First-principles data

formula & symmetry & case & method & remark & result & experiment \\
\hline
hexagonal LaSH & P-6m2 & at 9 GPa & HSE06 hybrid DFT & - & relative change in volume ΔV/V0 -8.596 % & - \\
rhombohedral niobium sulfide NbS2 & R-3m & - & optB88-vdW & doubtful: it includes the strain energy of another functional's geometry & formation energy from the elements -1.21 eV per atom & NbS2 (phase not stated): formation enthalpy -356 kJ/mol (298.15 K) \\
TiSnPtS6 & R3 & - & DFT-LDA & - & calculated energy band gap 0.22 eV & - \\
TlInSe & C2/m & - & PET-MAD-S 1.6 (machine-learned potential) & - & volume 30.0 A^3/atom & - \\
tetragonal Cr-Pt compound CrPt5 & P4/mmm & +1% biaxial strain in the (001) plane & WC & - & electronic density of states near the Fermi level (within about 0.2 eV) 1.294 states/eV per atom; spin polarization near the Fermi level 6.15 %; volumetric magnetocrystalline anisotropy Kmc (positive for easy axis, negative for easy plane) 0.272 MJ/m³; element-resolved orbital moment for the most magnetic element 0.021 μB; strain energy per atom 3.426 meV atom⁻¹; mean in-plane normal stress in the tension-positive convention 3.616 GPa & - \\
tetragonal Cr-Mn-Pd compound CrMnPd6 & P4/mmm & - & TPSS & - & electronic density of states near the Fermi level (within about 0.2 eV) 1.172 states/eV per atom; spin polarization near the Fermi level 22.25 %; maximum site-projected spin moment 3.916 μB & - \\
hexagonal U-Fe-Sn compound UFeSn & P-62m & - & DFT (PBEsol) & doubtful & electronic density of states near the Fermi level (within about 0.2 eV) 1.489 states/eV per atom; spin polarization near the Fermi level 77.97 %; maximum site-projected spin moment 1.546 μB & - \\
orthorhombic Ti-Nb-W-Cu compound Ti4NbW3Cu4 & Amm2 & - & HSE06 hybrid DFT & - & electronic density of states near the Fermi level (within about 0.4 eV) 0.518 states/eV per atom & - \\